Computed values

Formula  Symmetry  System  Method  Remark  Result
TaPt₉Ga₂  P4/mmm, no. 123  neutral nitrogen in an interstitial position (Nᵢ), 24-atom simulation cell  HISS  -  density of states within about 0.4 eV of the Fermi level 0.325 states/eV per atom
Nb2CoSi2  C2/m  (010) surface, 7.3 Å film  SG4  -  work function 4.45 eV
Hf₅N₄  I4/m, no. 87  (100) face, t_film = 7.1 Å  hybrid DFT (HSE06)  -  computed band gap 0.00 eV
Sc₂InAl₂N₅  Imm2, no. 44  (010) face, t_film = 8.8 Å  hybrid DFT (HSE06)  -  ionization energy 4.67 eV
BaMoF₆  -  film with its surfaces parallel to the (112̄0) planes, slab thickness of about 11 Å, surface indexed in the ordered cell  DFT (r2SCAN)  -  largest spin moment on one atom 1.260 μB
MnRhP  Pnma  (001) surface, 3.5 Å film  hybrid DFT (HSE06)  -  computed band gap 0.00 eV
Sr₃Fe₃Si₂SbO₁₄  P321, no. 150  manganese substituting for iron (MnFe), 1 of 6 replaced  DFT (r2SCAN)  not the ground state; doubtful: two programs disagree under PBEsol  substitution energy -0.82 eV
GdP5  P21/m  -  SOGGA  -  largest spin moment on one atom 6.801 μB
Cu₃FeS₄  I4̄2m, no. 121  gold substituting for iron (AuFe), 1 of 4 replaced  DFT (PBEsol)  -  density of states within about 0.4 eV of the Fermi level 0.655 states/eV per atom; spin polarisation near the Fermi level 10.23 %; net spin moment of the cell 7.886 μB; largest spin moment on one atom 2.478 μB
BaAu₂InBi  I4̄m2, no. 119  gallium substituting for indium (GaIn), 1 of 5 replaced  hybrid DFT (HSE06)  -  substitution energy 0.21 eV
Y₂Ni₂Ga  Immm, no. 71  (100) face, t_film = 8.3 Å  DFT (r2SCAN)  -  work function 3.53 eV
Cs₃Au₂Br  P4/mmm, no. 123  -  r²SCAN+D3(BJ)  -  computed smallest direct gap 2.651 eV